Simulation summary

LAK on r²SCAN geometries predicts that an O atom (bonded to 1 Ga and 2 Zn; 1.85 Å from the defect) at interstitial H (charge +1; as a hydroxyl; nearest metals Ga at 2.3 Å, Ga at 2.4 Å, Zn at 2.6 Å, Zn at 2.6 Å and Ga at 2.9 Å) in amorphous-phase InGaZnO4 (remark: such values missed their lab check; a learned potential made the glass) has a quadrupole coupling C_Q of ¹⁷O of -4.49 MHz.